Computed values

Q: What does rev-vdW-DF2 give for the reaction Rh(CH2CHCH2)(CO)2* → Rh(CH2CHCH2)(CO)* + CO* on Rh(111) precovered with 9.9 H per nm² (1.01 nm² cell)?
A: The Rh-O distance in the transition state (breaking bond) is 3.01 Å, the magnitude of the transition state's imaginary frequency (rigid slab) is 29 cm-1, the net Bader charge on the adsorbate in the transition state is -0.22 e and the zero-point correction to the forward barrier is -0.02 eV.